Task: estimate the PBEsol result for ZrRuO4 (I41md).
Answer: heat of formation -2.21 eV atom⁻¹

Task: estimate the PBEsol result for SnGe2N4 (Cc) (remark: doubtful: it includes the strain energy of another functional's geometry).
Answer: heat of formation 0.05 eV atom⁻¹

Task: estimate the PBE+rVV10L result for Bi$_{3}$Na$_{4}$SbSe$_{8}$ (R-3m) (remark: doubtful: it includes the strain energy of another functional's geometry).
Answer: heat of formation -0.71 eV atom⁻¹

Q: What does SevenNet-l3i5 (machine-learned potential) give for B$_{2}$NP (P-4m2) (remark: doubtful: it relaxed to a cell whose proportions differ from the given one's by over 8%)?
A: The heat of formation is -0.36 eV atom⁻¹.

Task: estimate the rev-vdW-DF2 result for C$_{4}$HfSi$_{2}$Ti (P3m1) (remark: doubtful: it includes the strain energy of another functional's geometry).
Answer: heat of formation -0.11 eV atom⁻¹

Task: estimate the LDA result for Ag$_{2}$CsKO$_{2}$ (Immm).
Answer: heat of formation -0.88 eV atom⁻¹

Q: What does optB86b-vdW give for Cd3S2Se (Imm2) (remark: doubtful: it includes the strain energy of another functional's geometry)?
A: The heat of formation is -0.65 eV atom⁻¹.

Task: estimate the PBE result for Ru$_{2}$Si$_{3}$WZr$_{3}$ (Amm2) (remark: doubtful: it includes the strain energy of another functional's geometry).
Answer: heat of formation -0.81 eV atom⁻¹

Q: What does PET-OMAD-S (machine-learned potential) give for a two-dimensional crystal of As$_{3}$I$_{3}$Te$_{2}$W$_{4}$ (Pm) (1L) (remark: doubtful: it includes the strain energy of another functional's geometry)?
A: The heat of formation is 0.15 eV atom⁻¹.

Q: What does MACE-MPA-0+D3(BJ) (machine-learned potential) give for GaIn$_{3}$Se$_{2}$Te$_{2}$ (P3m1)?
A: The heat of formation is -0.40 eV atom⁻¹.

Q: What does LDA give for GeSb$_{2}$Te$_{4}$ (R3m) (remark: doubtful: it includes the strain energy of another functional's geometry)?
A: The heat of formation is -0.08 eV atom⁻¹.
Measurements on GeSb2Te4 (layered tetradymite-like, R-3m) find a formation enthalpy of -79.14 kJ/mol (298 K, silver-saturated, extrapolated from 455-505 K, EMF of galvanic cells).

Q: What does PET-OMat-S (machine-learned potential) give for a two-dimensional crystal of ordered TaSe$_{0.5}$S$_{1.5}$?
A: The heat of formation is -1.00 eV atom⁻¹.

Task: estimate the PBE result for Janus PtSSe (P3m1) (remark: doubtful: it includes the strain energy of another functional's geometry).
Answer: heat of formation -0.35 eV atom⁻¹

Task: estimate the LDA result for Al$_{3}$B$_{2}$InN$_{6}$ (P1) (remark: doubtful: it includes the strain energy of another functional's geometry).
Answer: heat of formation -1.14 eV atom⁻¹

Task: estimate the PET-MAD-S 1.6 (machine-learned potential) result for PdPtSi$_{2}$ (Pmc2$_{1}$).
Answer: heat of formation -0.61 eV atom⁻¹

Task: estimate the LDA result for a two-dimensional crystal of Bi$_{3}$SbSe$_{3}$Te$_{3}$.
Answer: heat of formation -0.17 eV atom⁻¹

Task: estimate the PBE result for ordered Hf$_{0.75}$Ti$_{0.25}$O$_{2}$ (Immm).
Answer: heat of formation -3.43 eV atom⁻¹

Q: What does WC give for ordered In$_{0.5}$Ga$_{0.5}$N (R-3m) (remark: doubtful: it includes the strain energy of another functional's geometry)?
A: The heat of formation is 0.06 eV atom⁻¹.

Task: estimate the MACE-MPA-0 (machine-learned potential) result for Zn12SeSTe10 (P1).
Answer: heat of formation -0.53 eV atom⁻¹

Task: estimate the PW91 result for Sr2H3NO6 (P-62m).
Answer: heat of formation -1.69 eV atom⁻¹

Task: estimate the SevenNet-l3i5+D3(BJ) (machine-learned potential) result for AlBGaP$_{3}$ (Imm2).
Answer: heat of formation -0.36 eV atom⁻¹

Q: What does SevenNet-0 (machine-learned potential) give for anatase O$_{2}$Ti (I4$_{1}$/amd)?
A: The heat of formation is -3.09 eV atom⁻¹.
In experiments on it, the formation enthalpy is -939.7 kJ/mol (anatase, 298 K).

Q: What does PBEsol give for Ge$_{2}$LaNi$_{2}$ (I4/mmm)?
A: The heat of formation is -0.72 eV atom⁻¹.

Task: estimate the PET-MAD-S 1.6+D3(BJ) (machine-learned potential) result for In2AlGaP2As2 (Fmm2).
Answer: heat of formation -0.44 eV atom⁻¹